Computed values

HSE06 hybrid DFT gives RaCaPd₂O₆ [P3m1, No. 156] a calculated band gap of 3.27 eV. vdW-DF3-opt2 predicts that ScIr₂Ga₄ [R-3m, No. 166] has an E_form of -0.61 eV per atom. r2SCAN meta-GGA predicts that Al₅PSb₄ [Imm2, No. 44] (remark: without LO-TO splitting) has a highest-frequency Γ mode without LO–TO splitting of 406 cm^-1. r2SCAN+rVV10 gives BiSAt [P2₁/m, No. 11] (uniaxially strained by +1.5% along [100]) a calculated band gap of 1.62 eV. GFN1-xTB (tight binding) predicts that WSSe [R3m, No. 160] (biaxially strained by +1.5% in the (0001) plane) (remark: doubtful: it relaxed to a cell whose proportions differ from the given one's by over 8%) has a lowest optical phonon frequency at Γ (imaginary shown as negative) of 210.8 cm^-1. DFT-LDA gives Ca₄PAsBr₂ [P2/m, No. 10] a mh* (harmonic average over directions) of 0.607 m₀. DFT-LDA gives TiTaMo₄ [Cmmm, No. 65] an average volume per atom of 15.4 Å³ per atom. HSE06 hybrid DFT predicts that Sc₆HfZrCu₄ [I4/mmm, No. 139] has a mean density of states in a window of roughly ±0.4 eV centred on EF of 0.732 states/eV per atom and an enthalpy of mixing ΔH_mix from the P4/mmm end members Sc₃HfCu₂ and Sc₃ZrCu₂ of -0.590 meV/atom.